Computed values

- Cs<sub>3</sub>Tb<sub>2</sub>TmS<sub>6</sub> in C2/m: r2SCAN+rVV10 CBM effective mass 0.47 m_e
- K<sub>2</sub>Ni(NO<sub>3</sub>)<sub>4</sub> in Cc: r2SCAN+U CBM effective mass 11.00 m_e
- CaAuScTe3 in P21/m: r2SCAN+rVV10 CBM effective mass 0.40 m_e
- SrGeN2 in Pbca: r2SCAN CBM effective mass 0.32 m_e
- Tm<sub>2</sub>CrS<sub>4</sub> in Pca2<sub>1</sub>: r2SCAN CBM effective mass 0.64 m_e
- C<sub>16</sub>H<sub>15</sub>ClN<sub>2</sub>O<sub>2</sub>S in P-1: r2SCAN+rVV10 CBM effective mass 15.00 m_e
- C<sub>18</sub>H<sub>12</sub>N<sub>2</sub>O<sub>4</sub>Zn in P-1: r2SCAN+rVV10 CBM effective mass 14.00 m_e
- BaRhPuO<sub>6</sub> in P-31c: r2SCAN CBM effective mass 6.90 m_e
- C<sub>3</sub>H<sub>6</sub>N<sub>8</sub>Na<sub>2</sub>O<sub>4</sub> in P-1: r2SCAN+rVV10 CBM effective mass 12.00 m_e
- willemite (zinc silicate): r2SCAN CBM effective mass 0.39 m_e
- Cu<sub>3</sub>TaTe<sub>3</sub>Se in R3m: r2SCAN+rVV10 CBM effective mass 1.00 m_e
- NaNp<sub>5</sub>S<sub>8</sub> in I-4: r2SCAN CBM effective mass 4.60 m_e
- Co(SH)S in P2<sub>1</sub>/m: r2SCAN+rVV10 CBM effective mass 0.63 m_e
- Ni(AsF<sub>6</sub>)<sub>2</sub> in P-1: r2SCAN+U+rVV10 CBM effective mass 10.00 m_e
- NiScON in P4/mmm: r2SCAN CBM effective mass 1.10 m_e
- Au2SeS in Cm: r2SCAN+rVV10 CBM effective mass 0.26 m_e